Compound	Space group	Method	Result
HgCaBr<sub>2</sub>	No. 166	PBEsol	⟨ε<sub>∞</sub>⟩ 3.086; n<sub>∞</sub> (orientational average) 1.757; extraordinary minus ordinary refractive index -0.112
Li<sub>2</sub>Sc<sub>2</sub>Sr<sub>3</sub>O<sub>5</sub>Se<sub>2</sub>	No. 139	r2SCAN	⟨ε<sub>∞</sub>⟩ 4.329; n<sub>∞</sub> (orientational average) 2.081; extraordinary minus ordinary refractive index 0.003
KICl<sub>2</sub>	No. 194	r2SCAN	⟨ε<sub>∞</sub>⟩ 2.590; n<sub>∞</sub> (orientational average) 1.609; extraordinary minus ordinary refractive index 0.472
AuBS2	I-42d	r2SCAN	⟨ε<sub>∞</sub>⟩ 9.258; n<sub>∞</sub> (orientational average) 3.043